| Crystal | System | Functional | Theoretical initial band gap E_g of the thin slab with its surface states [eV] | pre-reaction HOMO level of the slab relative to E_vac [eV] | Lowest unoccupied energy level of the starting slab with respect to vacuum [eV] | Theoretical thin-slab band gap with surface states for the activated complex [eV] | Theoretical E_gap (thin slab, incl. surface states, after reaction, any gas product removed) [eV] | Post-reaction HOMO level of the slab relative to E_vac (any gaseous by-product removed) [eV] |
|---|---|---|---|---|---|---|---|---|
| SiO2(101) (α-cristobalite, 4.9 single silanols/nm²) | reaction O-Ta(NMe2)4* + H2O2 → O-Ta(NMe2)3(OOH)* + HNMe2 (co-reactant's ligand exchange; following O-H* + Ta(NMe2)5 → O-Ta(NMe2)4* + HNMe2; the grafted Ta is bonded to one O of the surface), calculated in a cell of 1.63 square nanometers | HSE06-D3(BJ)//r²SCAN+rVV10 | 4.72 | -5.68 | -0.96 | 4.10 | 4.42 | -5.91 |